At the rev-vdW-DF2 level, an ordered monolayer of the aminosilane C14H16F17NSi (O-H* + R-SiMe2(NMe2) → O-SiMe2R* + HNMe2, R = 1H,1H,2H,2H-perfluorodecyl) on fully OH-capped 4H-SiC(0001) surface, one OH per topmost Si (2.44 molecules/nm², 1 per cell) (remark: not checked against measurements; on the hexagonally stacked one of this polytype's two terraces) shows a ΔE_rxn per molecule (vs uncoated surface + gas, negative if favourable) of -0.74 eV and a ΔE_rxn per unit area (vs uncoated surface + gas, negative if exothermic) of -1.8 eV/nm².
At the r2SCAN on HSE06 geometries level, Y at the Zr position neighboring N at the O position in zircon-type ZrSiO4 (charge 0, spin 1, about Cs symmetry, nucleus: O with 1 Si at 1.62 Å, 1 Zr at 2.20 Å and 1 Y at 2.27 Å, 2.7 Å from the atom with the most spin) shows an e²qQ/h for ¹⁷O of -2.82 MHz and a Voronoi spin population of the atom of 0.021 electrons.